Ca2CdSbBi (space group Cmc21) | r²SCAN (remark: without LO-TO splitting) | highest zone-center phonon 226 cm⁻¹
YAlO3 (yttrium orthoaluminate) (space group P21/m) | r²SCAN (remark: without LO-TO splitting) | highest zone-center phonon 788 cm⁻¹
CoNi3In4 (space group Im-3m) | HSE (remark: without LO-TO splitting) | highest zone-center phonon 218 cm⁻¹
beta1-Cu3Al (space group Fm-3m), +1.5% uniaxial strain along [111] | EAM (force field) (remark: without LO-TO splitting) | highest zone-center phonon 401 cm⁻¹